Calculated properties

According to GGA-PBEsol, a neutral vacant aluminum site (14-fold site) in Al8 Fe4 Zr1 (I4/mmm) (26-atom supercell, referenced to the pure elements) has a formation energy E_f of 2.60 eV.
According to GGA-PBEsol, KIBr6 (C2/m) has an a-axis length of 8.471 Å, a unit cell dimension b of 11.71 Å and a lattice constant c of 6.489 Å.
At the HSEsol level, a Cr2 Ru1 V3(101) slab (P4/mmm) (5.5 Å thick film) shows an E_vac − EF of 3.93 eV.
According to PBEsol+DMFT, B1 Fe6 Ge2 (P6̄2m) has a highest long-lived on-site d-electron moment in the paramagnetic (PM) phase of 1.622 Bohr magnetons and a highest instantaneous on-site magnetic moment of the d electrons of 2.196 Bohr magnetons.
At the GGA-PBEsol level, substitutional gadolinium on the lutetium site in Fr1 Lu1 S2 (P6₃/mmc) (1-in-8 replacement) shows a cell spin magnetic moment of 7 Bohr magnetons and a largest atomic spin magnetic moment of 6.915 Bohr magnetons.
According to GGA-PBEsol, an As1 Cr1 Te1(001) slab (P2₁3) (12.5 Å thick film) has a VBM depth below vacuum of 4.80 eV.
At the GGA-PBEsol level, a neutral vacant barium site (site 2 of 2) in Ba6 Pt1 S5 (C2/m) (36-atom supercell, referenced to the pure elements) shows a formation energy E_f of 7.28 eV.
According to PET-OMAD-S+D3(BJ) (machine-learned potential), Lu2 Na2 O3 S1 (C2) (remark: doubtful: the cell's symmetry or starting geometry may have kept it from a lower structure) has a volume of 14.6 Å3/atom.